DFT results

VMoNbS6, neutral S vacancy (next to 1 Mo and 2 Nb) in a sheet, 27-atom cell; HSE (remark: doubtful); ionization potential 6.25 eV
Ag [Fm-3m]; r2SCAN+SOC; density of states within about 0.2 eV of the Fermi level 0.260 states/eV per atom; mean Fermi velocity 14.69 10⁵ m/s
juangodoyite Na2CuC2O6 [#14], mercury replacing sodium, substituted fraction x = 1/8; DSH; theoretical gap between filled and empty levels 2.648 eV; net spin moment of the cell 3 μB; largest spin moment on one atom 0.879 μB
Al [P31m], neutral Al vacancy (site 1 of 4), 54-atom cell; HSE; density of states within about 0.4 eV of the Fermi level 0.391 states/eV per atom
W5Mo4 [#139]; r²SCAN; volume 15.8 Å³ per atom
CaPtAs [#187], neutral antisite platinum on the arsenic sublattice, 24-atom host supercell; GGA-PBEsol; density of states within about 0.4 eV of the Fermi level 0.504 states/eV per atom
Sr2In4O7N [P1], far pair; r2SCANh (remark: doubtful: it includes the strain energy of another functional's geometry); interaction energy of the pair (negative for attraction) 0.026 eV
TaMoS2Se2 [#156], antimony replacing selenium (site 1 of 4), substituted fraction x = 1/12; r²SCAN; density of states within about 0.4 eV of the Fermi level 0.503 states/eV per atom
ScGaO3 [#146], neutral scandium self-interstitial, 40-atom host supercell; HSE; theoretical widest gap near the Fermi level 2.702 eV; theoretical gap between filled and empty levels 0.000 eV
AlB2-type UB2, niobium replacing uranium, substituted fraction x = 1/12; PBEsol+SOC; density of states within about 0.4 eV of the Fermi level 0.977 states/eV per atom
La2PdAgGe2 [P-6m2], neutral La vacancy, 24-atom cell, from the pure elements; GGA-PBEsol; formation energy 4.50 eV
Mo2CoNi [#123], neutral missing nickel atom, 32-atom host supercell; r2SCAN+rVV10; density of states within about 0.4 eV of the Fermi level 0.760 states/eV per atom; spin polarisation near the Fermi level 10.51 %; net spin moment of the cell 7.171 μB; largest spin moment on one atom 1.331 μB
UBiTe [P4/nmm], (100) surface, 4.3 Å film; vdW-DF2 (remark: doubtful: it includes the strain energy of another functional's geometry); surface energy 0.21 J/m²
Y12In3Al [#123], zinc replacing indium (site 2 of 2), substituted fraction x = 1/6; r²SCAN; lattice constant a 4.833 Å; lattice constant c 19.32 Å; mean distance from the doped site to its 12 nearest neighbours 3.404 Å; change in volume per atom -0.662 %
CdAlSbS (11-20) [#160], film thickness 10.6 Å; GGA-PBEsol; theoretical smallest direct gap 1.120 eV
8H-ZnS [#186], molybdenum replacing zinc (site 2 of 4), substituted fraction x = 1/24; r²SCAN; substitution energy 3.57 eV
La2Pd5P2 [#123]; r²SCAN; lattice constant a 4.248 Å; lattice constant c 9.057 Å
Hf4InC2As [#187], neutral indium self-interstitial, 32-atom host supercell; GGA-PBEsol; density of states within about 0.4 eV of the Fermi level 0.275 states/eV per atom
VW4CN4 [#156]; GGA-PBEsol; density of states within about 0.4 eV of the Fermi level 0.399 states/eV per atom
TiNb10 (001) [#12], film thickness 18.5 Å; r2SCAN+D3(BJ)-ATM; surface energy 2.82 J/m²
YPd6Ga4 [#187], neutral antisite yttrium on the palladium sublattice (4-fold site), 33-atom supercell, referenced to the pure elements; AM05 (remark: doubtful: it includes the strain energy of another functional's geometry); formation energy 1.31 eV
La5Y3S8 [R-3m], neutral La vacancy (site 1 of 3), 32-atom cell, from the pure elements; r2SCAN+D3(BJ)-ATM+SOC (remark: doubtful: it includes the strain energy of another functional's geometry); formation energy 2.44 eV
Ag3Cu2 [P4/mmm]; EAM (force field); shear modulus (Hill average) 36.70 GPa; Young's modulus (Hill average) 100.2 GPa; elastic constant C11 189.6 GPa; elastic constant C12 77.48 GPa; elastic constant C13 112.7 GPa; elastic constant C33 132.9 GPa
Cs8K2Cu2O4TeS [#139]; MACE-MPA-0+D3(BJ) (machine-learned potential); formation energy -1.10 eV per atom